Simulation summary

Q: What does r2SCAN meta-GGA give for a vacant carbon site paired with germanium at the silicon position in 4H-SiC (P6$_{3}$mc, #186) (4H polytype, charge +2, on the C site with 4 Si at 1.89 Å and the Si site with 4 C at 1.89 to 1.90 Å) (remark: the vacancy's electrons may be shared out unevenly)?
A: The Bader charge of C (mean over 3 atoms 2.4 Å from the defect's centre) is -2.40 e, the Bader charge of Si (mean over 2 atoms 2.5 Å from the defect's centre) is 2.31 e, the Bader charge of Si (one atom 2.6 Å from the defect's centre) is 2.45 e, the Bader charge of C (mean over 6 atoms 3.2 Å from the defect's centre) is -2.74 e, the Bader charge of C (mean over 2 atoms 3.8 Å from the defect's centre) is -2.74 e and the Bader charge of C (one atom 3.9 Å from the defect's centre) is -2.75 e.

Q: What does r2SCAN+rVV10 give for the reaction [C4H7O]* + HfI4 → I* + [C4H7O]HfI3* at a full inhibitor layer of butanal (bound by butanal → C4H7O* + ½ H2; 3.8 per nm²) on bare (0001) face of ruthenium (1.57 nm² cell) (remark: not checked against measurements; from a constrained structure, not a true saddle; the top may be a constrained point on the way into the layer)?
A: The transition-state energy (relative to the separated reactants) is -0.35 eV.

Q: What does harmonic transition-state theory on RPBE//rev-vdW-DF2 give for SiCl$_{2}$I* → SiCl$_{2}$* + I* on C49 TiSi$_{2}$(021) (Si-terminated, a < c < b setting)?
A: The log10 of the backward rate constant in s⁻¹ (300 °C, per site at unit coverages) is 3.0.

Task: estimate the r2SCAN meta-GGA result for vacancy-assisted tungsten migration in AlTa$_{2}$C (P6$_{3}$/mmc, #194) (on Al's site, paired with a vacancy of Al).
Answer: magnetic moment of W (at the transition state) 0.0 μB, relaxation volume (at the transition state) 1.6 Å³, shortest W-Al distance (at the transition state) 2.58 Å and shortest W-Ta distance (at the transition state) 2.64 Å

Q: What does r2SCAN meta-GGA give for an interstitial hydrogen atom paired with an interstitial hydrogen atom in ordered Hf$_{0.5}$Zr$_{0.5}$O$_{2}$ (Pc, #7) (polar orthorhombic phase, Hf and Zr in alternate (001) planes, charge -2)?
A: The Bader charge of Zr (one atom 1.6 Å from the defect's centre) is 2.51 e, the Bader charge of Zr (one atom 1.9 Å from the defect's centre) is 2.61 e, the Bader charge of O (mean over 2 atoms 2.0 Å from the defect's centre) is -1.31 e, the Bader charge of O (one atom 2.4 Å from the defect's centre) is -1.32 e, the Bader charge of Hf (one atom 2.5 Å from the defect's centre) is 2.59 e and the Bader charge of O (one atom 2.7 Å from the defect's centre) is -1.32 e.

Q: What does rev-vdW-DF2 give for adsorbed PH on Co/Si-terminated CoSi(100) (remark: some starts fell apart, so it may be short-lived)?
A: The net Bader charge on the adsorbate is -0.59 e, the work function change on adsorption (one adsorbate per 1.17 nm²) is 0.07 eV and the highest harmonic wavenumber of the adsorbate is 1627 cm-1.

Task: estimate the r2SCAN+rVV10 result for SiHCl3 adsorbed on amorphous Si$_{2}$N$_{2}$O slab bearing NH$_{2}$ (1.7 nm⁻²), OH (3.4 nm⁻²) and NH (3.4 nm⁻²) (1.18 nm² cell) (remark: includes a surface proton's move; one patch of a glass that a learned potential made; the slab has a lower form).
Answer: change in the cell's dipole moment on adsorption (positive if its positive end points outward) -0.77 e Å, zero-point correction to the adsorption energy 0.08 eV and harmonic entropy of adsorption (250 °C, 1 bar) -194 J/(mol K)

Q: What does LAK give for Ga$_{2}$Ta$_{3}$ (P4/mbm, #127) (r2SCAN structure)?
A: The ballistic conductance per area (across the (001) plane) is 0.555 ×10¹⁵ S/m², the ballistic conductance per area (across the (100) plane) is 0.327 ×10¹⁵ S/m², the ballistic conductance per area (across the (110) plane) is 0.308 ×10¹⁵ S/m², the ballistic conductance per area (across the (101) plane) is 0.505 ×10¹⁵ S/m² and the ballistic conductance per area (across the (111) plane) is 0.470 ×10¹⁵ S/m².